| formula | system | method | remark | migration barrier of the Rh self-interstitial (along [-101]) [eV] | migration barrier of the Rh self-interstitial (along [1-21]) [eV] |
|---|---|---|---|---|---|
| Rh self-diffusion along the coincidence interface of Rh(111) with N-terminated WC-type TaN(0001) | matched at 16:13 surface cells, rotated by 13.9°, TaN strained by 1.5% and 1.5% | GGA-PBEsol | the same calculation in r2SCAN missed its lab check; an idealized interface; may depend on the cell's width | 1.70 | 1.70 |